DFT results

formula; space group; method; D_calc [g/cm³]; decomposition energy ΔE_d (compound minus competing phases) [meV per atom]; cohesive energy (E_coh) [eV atom⁻¹]; observed
RbLiFe2O4; P-62c; DFT-r2SCAN; 3.56; 12; 4.72; -
alpha-NaVO3; C2/c; DFT-r2SCAN; 2.92; -63; 5.36; density 2.91 g/cm³ (α, monoclinic, single crystal, directly measured)